DFT results

The (001) face of Cu₃V₂O₉(O₂) in C2/m (top layer half a layer of O, then O, 3 Cu, O, O, 2 O, V and O, from the bulk band edges) was studied in r²SCAN, where its electron affinity equals 6.3 eV.

Within HSE06, the (001) face of RhSiTe in P2₁/c (top layer Te, then Si, from the bulk band edges) is found to have an electron affinity of 4.3 eV.